Computed values

According to HISS, a regular Si-Si bond near the interface of SiO2 on Si(001) (0.2 Å into the amorphous SiO2 from interface 2, total charge 0, reaction: Si-Si + HF → Si-F + H-Si) (remark: one path at one site in one model; more than one step, with one saddle converged; not checked against measurements) has a forward barrier of 1.10 eV and a reverse barrier of 2.33 eV.
According to r2SCAN+rVV10, a regular near-interface C-C bond in SiO2/polar-face 4H-SiC (model 4) (1.1 Å into the 4H-SiC from interface 1, the Si face, (0001), of 4H-SiC against SiO2, total charge 0, reaction: C-C + NH3 → C-NH2 + H-C) (remark: one path at one site in one model; not checked against measurements) has a forward barrier of 3.14 eV, a reverse barrier of 1.79 eV and a reaction energy (final less initial state) of 1.35 eV.
At the hybrid DFT (HSE06) level, ordinary oxygen site in the vicinity of the interface of amorphous SiO2 on amorphous InGaZnO4 (5.6 Å into the amorphous SiO2 from interface 1, total charge +1, reaction: O-H → H on another O, sought towards the channel's middle) (remark: one path at one site in one model; not checked against measurements) shows a forward barrier of 0.38 eV.
According to hybrid DFT (HSE06), Si dangling bond back-bonded to two Si and one O near the interface of the HfO2/SiO2/Si(001) stack (0.5 Å into the Si from interface 4, the lower (001) face of Si against SiO2, total charge 0, reaction: Si-H + HCl → Si-Cl + H2) (remark: one path at one site in one model; not checked against measurements) has a forward barrier of 1.14 eV, a reverse barrier of 1.40 eV and a reaction energy (final less initial state) of -0.27 eV.